## Cu2In2O5 (Pna21), (100) surface, ending in half a plane of O over Cu, In, half a plane of O, O, 2 O, In, Cu, Cu, In, 2 O, O, 2 O, In, Cu, Cu, In, 2 O and O, from the bulk band edges
DFT (r2SCAN) results
ionisation energy: 6.01 eV

## Ba2Ge2Te5(100) slab (Pna21, #33), outermost layer Te, subsurface Ge and Te, from the bulk band edges
hybrid DFT (HSE06) results
ionisation energy: 5.24 eV

## half-Heusler TbNiSb(100) slab, outermost layer Ni, subsurface TbSb, from the bulk band edges
DFT (r2SCAN) results
remark: 4f levels left out
ionisation energy: 3.88 eV

## orthorhombic perovskite SrHfO3(001) slab (Pnma, #62), outermost layer 2 O, subsurface O, from the bulk band edges
hybrid DFT (HSE06) results
ionisation energy: 7.11 eV

## Hg2ZnS3(100) slab (Cmc21, #36), outermost layer HgS, subsurface ZnS, from the bulk band edges
DFT (r2SCAN) results
ionisation energy: 5.88 eV

## Sr2BN2I(001) slab (P21/m, #11), outermost layer SrNI, subsurface B, from the bulk band edges
DFT (r2SCAN) results
ionisation energy: 4.36 eV

## R-Nb2O5(001) slab (C2/m, #12), outermost layer O, subsurface Nb, from the bulk band edges
DFT (r2SCAN) results
ionisation energy: 8.64 eV
lab value: Nb2O5 (phase not stated): ionisation energy = 7.79 eV

## ordered AgIn0.5Ga0.5S2(110) slab (I-4, #82), outermost layer AgGaS2, subsurface S, from the bulk band edges
DFT (r2SCAN) results
ionisation energy: 6.05 eV

## Ba2SeO5 (I4mm), (100) surface, ending in 2 O over Ba2SeO, from the bulk band edges
DFT (r2SCAN) results
ionisation energy: 5.95 eV

## Sr2FeTaO6(001) slab (P21/c, #14), outermost layer Sr2O2, subsurface 2 O, from the bulk band edges
r2SCAN+U results
ionisation energy: 4.00 eV

## pyrochlore In2Ge2O7(110) slab, outermost layer half a plane of O, subsurface half a plane of InGe, half a plane of O and InGeO3, from the bulk band edges
DFT (r2SCAN) results
ionisation energy: 7.15 eV

## Gd3Y13O24(110) slab (C2, #5), outermost layer O, subsurface GdO, from the bulk band edges
hybrid DFT (HSE06) results
ionisation energy: 5.87 eV

## BaSr3O4 (Cmmm), (010) surface, ending in Sr2O2 over BaSrO2, from the bulk band edges
hybrid DFT (HSE06) results
ionisation energy: 4.52 eV

## ordered AgGaTe1.5Se0.5(110) slab (C2, #5), outermost layer Se, subsurface Ga, from the bulk band edges
r2SCAN+rVV10 results
ionisation energy: 5.37 eV

## rock-salt PbTe(100) slab (Fm-3m, #225), outermost layer PbTe, subsurface PbTe, from the bulk band edges
hybrid DFT (HSE06) results
ionisation energy: 4.90 eV
lab value: PbTe (Fm-3m): ionisation energy = 5 eV (sum of gap and electron affinity)

## C22H34Co2N2O20(10-1) slab (P-1, #2), outermost layer CoO2, subsurface H, from the bulk band edges
hybrid DFT (HSE06) results
ionisation energy: 6.74 eV

## Mn2InCr3Se8(0001) slab (R-3m, #166), outermost layer half a plane of In, subsurface Mn, from the bulk band edges
DFT (r2SCAN) results
ionisation energy: 5.45 eV

## Rb2Ni(H2P2O7)2·2H2O(001) slab (P-1, #2), outermost layer O, subsurface HO, from the bulk band edges
r2SCAN+U results
ionisation energy: 7.48 eV

## C6H6CuN8O4(10-2) slab (P21/c, #14), outermost layer half a plane of H, subsurface half a plane of H and CH, from the bulk band edges
r2SCAN+rVV10 results
ionisation energy: 5.86 eV

## NdSBr (P21/c), (100) surface, ending in Br over Nd, from the bulk band edges
hybrid DFT (HSE06) results
remark: 4f levels left out
ionisation energy: 6.96 eV

## HfS3(010) slab (Cmcm, #63), outermost layer 2 S, subsurface Hf, from the bulk band edges
hybrid DFT (HSE06) results
ionisation energy: 6.39 eV

## Ti3Ni4Sb4(101) slab (I-42m, #121), outermost layer Ni, subsurface TiSb and Ni, from the bulk band edges
DFT (r2SCAN) results
ionisation energy: 4.54 eV

## orthorhombic SiP2 (Pnma), (001) surface, ending in P over 2 P, from the bulk band edges
r2SCAN+rVV10 results
ionisation energy: 5.79 eV

## Zn2SnO4(001) slab (P4122, #91), outermost layer half a plane of Zn, subsurface ZnSnO4, from the bulk band edges
hybrid DFT (HSE06) results
ionisation energy: 7.35 eV
lab value: Zn2SnO4 (Fd-3m): ionisation energy = 7.94 eV